Q: What does r²SCAN give for diffusion of ruthenium along the Σ3 (112)[1-10] symmetrical tilt grain boundary in face-centered cubic rhodium (remark: this method missed its lab check)?
A: The Q along [1-10] (formation + migration) is 2.70 eV and the Q along [11-1] (formation + migration) is 2.73 eV.

Q: What does RPBE give for B diffusion along the Σ11 [1-10] symmetric tilt boundary with a (113) boundary plane in fcc Ir (remark: the same calculation in r2SCAN missed its lab check)?
A: The Q along [1-10] (formation + migration) is 2.04 eV, the Q along [33-2] (formation + migration) is 2.45 eV, the activation energy in the easiest direction minus the bulk value is -0.22 eV and the Q_gb,min − Q_bulk + E_seg is -1.26 eV.

Task: estimate the r²SCAN result for diffusion of Co along the (10-11)[1-210] symmetric tilt GB in hcp Ru (remark: this method missed its lab check).
Answer: Q along [1-210] (formation + migration) 3.92 eV, Q along [10-1-2] (formation + migration) 4.51 eV, activation energy in the easiest direction minus the bulk value -0.88 eV and Q_gb,min − Q_bulk + E_seg -1.30 eV

Q: What does RPBE give for Al diffusion along the Σ13 (320)[001] symmetric tilt grain boundary in fcc Cu (remark: the same calculation in r2SCAN missed its lab check)?
A: The Q along [001] (formation + migration) is 0.74 eV, the Q along [2-30] (formation + migration) is 1.31 eV, the activation energy in the easiest direction minus the bulk value is -0.90 eV and the Q_gb,min − Q_bulk + E_seg is -1.02 eV.

Task: estimate the GGA-PBEsol result for Ru diffusion along a Σ9 symmetric tilt grain boundary in bcc Mo with (114) boundary plane and [1-10] tilt axis (remark: the same calculation in r2SCAN missed its lab check).
Answer: Q along [1-10] (formation + migration) 2.17 eV, Q along [22-1] (formation + migration) 3.03 eV, activation energy in the easiest direction minus the bulk value -1.59 eV and Q_gb,min − Q_bulk + E_seg -2.70 eV

Q: What does RPBE give for nitrogen diffusing along a symmetric Σ3 (111)[1-10] tilt grain boundary in BCC tungsten (remark: the same calculation in r2SCAN missed its lab check)?
A: The Q along [1-10] (formation + migration) is 2.19 eV, the Q along [11-2] (formation + migration) is 2.19 eV, the activation energy in the easiest direction minus the bulk value is 1.51 eV and the Q_gb,min − Q_bulk + E_seg is -1.45 eV.